DFT results

Ta6W3Mo (P21/m) | r²SCAN | ρ 16.93 g/cm^3 | E_hull (compound itself excluded from the hull) 21 meV/atom | cohesive energy of the solid 7.82 eV atom⁻¹ | density of states at the Fermi level 0.88 per eV per atom